DFT results

rSCAN run on Ge5Si in P3m1, No. 156, (11-20) plane strained biaxially by +0.75% finished: energy relative to the unstrained cell = 1.356 meV/atom, mean in-plane stress, positive in tension = 1.315 GPa